| compound | symmetry | case | method | result |
|---|---|---|---|---|
| Au3Cu | Pmmn | +0.8% biaxial strain in the (001) plane | DFT-r2SCAN | maximum first-shell Cu–neighbour separation r$_{max}$ 2.878 Å; out-of-plane strain normal to (001) -0.973 % |
| orthorhombic Cu$_4$BaSe$_3$ | Cmcm | under biaxial strain of +1.5% in the (100) plane | DFT-r2SCAN | maximum first-shell Cu–neighbour separation r$_{max}$ 2.974 Å; out-of-plane strain normal to (100) -1.029 % |
| monoclinic AlCuTi$_2$ | P2$_1$/m | -2.4% uniaxial strain parallel to [100] | DFT-r2SCAN | maximum first-shell Cu–neighbour separation r$_{max}$ 2.916 Å; ⟨ε$_⊥$⟩ 0.739 % |
| orthorhombic AuCu$_5$Co$_4$Hf$_6$ | Amm2 | at p = 12 GPa | DFT-r2SCAN | maximum first-shell Cu–neighbour separation r$_{max}$ 3.112 Å; volume change -6.603 % |
| monoclinic Al$_4$CuNi$_4$Ir | Cm | under biaxial strain of +3% in the (100) plane | DFT-PBEsol | maximum first-shell Cu–neighbour separation r$_{max}$ 2.854 Å |
| orthorhombic CuSrO$_2$ | Cmcm | at p = 10 GPa | DFT-r2SCAN | maximum first-shell Cu–neighbour separation r$_{max}$ 1.930 Å; volume change -8.701 % |
| CoCuInSb | P2/m | +1.6% uniaxial strain along [010] | DFT-r2SCAN | maximum first-shell Cu–neighbour separation r$_{max}$ 2.717 Å; ⟨ε$_⊥$⟩ -0.457 % |
| orthorhombic Cu$_3$BaO$_4$ | Cmmm | - | DFT-r2SCAN | maximum first-shell Cu–neighbour separation r$_{max}$ 1.941 Å |
| orthorhombic CuNaSe | Cmme | under biaxial strain of +2% in the (001) plane | DFT-PBEsol | maximum first-shell Cu–neighbour separation r$_{max}$ 2.254 Å; out-of-plane strain normal to (001) -4.090 % |
| ScCu3O6 | Cmmm | - | DFT-r2SCAN | maximum first-shell Cu–neighbour separation r$_{max}$ 2.006 Å |
| orthorhombic BiSn$_3$InCu$_3$ | Pmm2 | - | DFT-r2SCAN | maximum first-shell Cu–neighbour separation r$_{max}$ 2.893 Å |
| orthorhombic CuBa$_2$O$_3$ | Immm | under biaxial strain of -1.6% in the (001) plane | DFT-r2SCAN | maximum first-shell Cu–neighbour separation r$_{max}$ 2.025 Å; out-of-plane strain normal to (001) 1.295 % |
| orthorhombic CuCoY$_4$S$_2$ | Amm2 | under biaxial strain of -1.5% in the (001) plane | DFT-r2SCAN | maximum first-shell Cu–neighbour separation r$_{max}$ 2.465 Å; out-of-plane strain normal to (001) 1.106 % |
| CaCuO2 | P21/m | at 6 GPa | DFT-r2SCAN | maximum first-shell Cu–neighbour separation r$_{max}$ 1.862 Å; volume change -6.372 % |
| monoclinic Ni$_5$Cu$_5$Co$_2$ | C2/m | under biaxial strain of -0.75% in the (001) plane | DFT-r2SCAN | maximum first-shell Cu–neighbour separation r$_{max}$ 2.577 Å; out-of-plane strain normal to (001) 0.960 % |
| CuNiSbS3 | P212121 | +0.5% biaxial strain in the (001) plane | DFT-r2SCAN | maximum first-shell Cu–neighbour separation r$_{max}$ 2.283 Å; out-of-plane strain normal to (001) -0.409 % |
| monoclinic ZnCu$_2$Si$_2$ | C2/m | under biaxial strain of +2% in the (001) plane | DFT-r2SCAN | maximum first-shell Cu–neighbour separation r$_{max}$ 2.715 Å; out-of-plane strain normal to (001) -1.683 % |
| Zr3Fe2Cu | Cmmm | +1% biaxial strain in the (001) plane | DFT-r2SCAN | maximum first-shell Cu–neighbour separation r$_{max}$ 3.251 Å; out-of-plane strain normal to (001) -0.712 % |
| Pt2NiCu9 | Cmmm | - | DFT-r2SCAN | maximum first-shell Cu–neighbour separation r$_{max}$ 2.658 Å |
| orthorhombic CuSr$_2$F$_6$ | Cmce | -1% uniaxial strain parallel to [100] | DFT-r2SCAN | maximum first-shell Cu–neighbour separation r$_{max}$ 1.890 Å; ⟨ε$_⊥$⟩ 0.352 % |
| orthorhombic Sn$_3$CuAgAu$_7$ | Imm2 | +2.4% uniaxial strain parallel to [010] | DFT-r2SCAN | maximum first-shell Cu–neighbour separation r$_{max}$ 3.011 Å; ⟨ε$_⊥$⟩ -0.955 % |
| TaW3Cu2 | Cmmm | +1.5% uniaxial strain along [010] | DFT-r2SCAN | maximum first-shell Cu–neighbour separation r$_{max}$ 3.233 Å; ⟨ε$_⊥$⟩ -0.413 % |
| orthorhombic Cu$_2$Sr$_2$O$_5$ | Pbam | -2.4% uniaxial strain parallel to [100] | DFT-r2SCAN | maximum first-shell Cu–neighbour separation r$_{max}$ 2.065 Å; ⟨ε$_⊥$⟩ 0.666 % |
| La2Cu2O5 | Pbam | -0.8% biaxial strain in the (100) plane | DFT-r2SCAN | maximum first-shell Cu–neighbour separation r$_{max}$ 1.951 Å; out-of-plane strain normal to (100) 0.956 % |